Calculated properties

When TiGeAs (P4/nmm, #129) is calculated with MS0, the energy of formation is -0.60 eV per atom.
We ran HSE on Sc3Pd2Al3Si (P-62m, #189) and found that its energy of formation is -0.85 eV per atom.
When NiAl5 (I4/mcm) is calculated with r2SCAN+rVV10, the energy of formation is -0.24 eV per atom.
When Sn2Te3 (P-3m1, #164) is calculated with r2SCAN+rVV10, the energy of formation is -0.24 eV per atom.